| formula | case | theory | remark | result |
|---|---|---|---|---|
| bare Pt(111) surface | ordered monolayer of the alkyne C10H18 (R-C≡CH → RCC* + ½ H2, R = octyl), Γ = 3.75 molecules nm⁻², 1/cell | rev-vdW-DF2 | not checked against measurements | energy of reaction per attached molecule starting from the unfunctionalised substrate and the gas (negative if downhill) -1.89 eV; areal reaction energy ΔE/A (uncoated surface and gas as reference, ΔE < 0 favorable) -7.1 eV/nm²; φ (uncoated substrate) 5.99 eV |
| adsorbate-free monoclinic WO3(001) surface | ordered monolayer of the phosphonic acid C11H26NO3P (R-PO(OH)2 → RPO3H* + H*, R = 11-aminoundecyl, H* on a surface anion), Γ = 1.84 molecules nm⁻², 1/cell | rev-vdW-DF2 | not checked against measurements; protons moved, so the layer isn't quite the equation's product | energy of reaction per attached molecule starting from the unfunctionalised substrate and the gas (negative if downhill) -2.81 eV; areal reaction energy ΔE/A (uncoated surface and gas as reference, ΔE < 0 favorable) -5.2 eV/nm² |
| bare (100) surface of MgO | ordered monolayer of the phosphonic acid C10H6F17O3P (R-PO(OH)2 → RPO3H* + H*, R = 1H,1H,2H,2H-perfluorodecyl, H* on a surface anion), Γ = 3.79 molecules nm⁻², 2/cell | optB88-vdW on rev-vdW-DF2 geometries | not checked against measurements; protons moved, so the layer isn't quite the equation's product; the molecules pull a cation off the surface, and may etch it | energy of reaction per attached molecule starting from the unfunctionalised substrate and the gas (negative if downhill) -3.79 eV |
| bare Ir(111) surface | ordered monolayer of the carboxylic acid C8H8O2 (R-COOH → RCOO* + ½ H2, R = benzyl), Γ = 4.49 molecules nm⁻², 2/cell | rev-vdW-DF2 | not checked against measurements; a thicker slab probably binds a little more strongly | energy of reaction per attached molecule starting from the unfunctionalised substrate and the gas (negative if downhill) -1.12 eV; areal reaction energy ΔE/A (uncoated surface and gas as reference, ΔE < 0 favorable) -5.0 eV/nm² |
| bare Ru(0001) surface | ordered monolayer of the phosphonic acid C12H27O3P (R-PO(OH)2 → RPO3H* + ½ H2, R = dodecyl), Γ = 3.17 molecules nm⁻², 1/cell | r2SCAN+rVV10 on rev-vdW-DF2 geometries | not checked against measurements | energy of reaction per attached molecule starting from the unfunctionalised substrate and the gas (negative if downhill) -3.16 eV; φ (uncoated substrate) 5.17 eV |
| Si(111), with one H on each top Si atom | ordered monolayer of the alkene C9H10 (Si-H* + R-CH=CH2 → Si-CH2CH2R*, R = benzyl), 3.91 molecules per nm², 2 per cell | BEEF-vdW on rev-vdW-DF2 geometries | not checked against measurements | energy of reaction per attached molecule starting from the unfunctionalised substrate and the gas (negative if downhill) -1.44 eV |
| bare (10-10) surface of GaN | ordered monolayer of the carboxylic acid C7H5F9O2 (R-COOH → RCOO* + H*, R = 1H,1H,2H,2H-perfluorohexyl, H* on a surface anion), Γ = 2.03 molecules nm⁻², 1/cell | BEEF-vdW on rev-vdW-DF2 geometries | not checked against measurements | energy of reaction per attached molecule starting from the unfunctionalised substrate and the gas (negative if downhill) -3.73 eV |
| bare (100) surface of TiN | ordered monolayer of the phosphonic acid C11H23O3P (R-PO(OH)2 → RPO3H* + ½ H2, R = undec-10-enyl), Γ = 4.48 molecules nm⁻², 2/cell | BEEF-vdW on rev-vdW-DF2 geometries | not checked against measurements | energy of reaction per attached molecule starting from the unfunctionalised substrate and the gas (negative if downhill) -3.04 eV; φ (uncoated substrate) 3.14 eV |
| bare Au(111) surface | ordered monolayer of the thiol C11H22S (R-SH → RS* + ½ H2, R = undec-10-enyl), Γ = 5.49 molecules nm⁻², 2/cell | optB88-vdW on rev-vdW-DF2 geometries | not checked against measurements; without the metal adatoms that real thiolates bind; without the herringbone reconstruction | energy of reaction per attached molecule starting from the unfunctionalised substrate and the gas (negative if downhill) -1.56 eV |
| bare rutile SnO2(110) | ordered monolayer of the phosphonic acid C7H9O3P (R-PO(OH)2 → RPO3H* + H*, R = benzyl, H* on a surface anion), 4.66 molecules per nm², 2 per cell | rev-vdW-DF2 | not checked against measurements; sensitive to the slab's thickness; not every molecule is bonded to the surface; a proton has passed between the heads, so the equation gives their average form | energy of reaction per attached molecule starting from the unfunctionalised substrate and the gas (negative if downhill) -2.81 eV; areal reaction energy ΔE/A (uncoated surface and gas as reference, ΔE < 0 favorable) -13.1 eV/nm² |
| bare (101) surface of anatase TiO2 | ordered monolayer of the phosphonic acid C11H23O3P (R-PO(OH)2 → RPO3H* + H*, R = undec-10-enyl, H* on a surface anion), Γ = 2.58 molecules nm⁻², 1/cell | r2SCAN+rVV10 on rev-vdW-DF2 geometries | not checked against measurements | energy of reaction per attached molecule starting from the unfunctionalised substrate and the gas (negative if downhill) -3.31 eV |
| bare monoclinic ZrO2(001) | ordered monolayer of C6H6O (R-OH → RO* + H*, R = phenyl, H* on a surface anion), 3.73 molecules per nm², 1 per cell | r2SCAN+rVV10 on rev-vdW-DF2 geometries | not checked against measurements; the surface may rebuild to a lower form | energy of reaction per attached molecule starting from the unfunctionalised substrate and the gas (negative if downhill) -2.31 eV |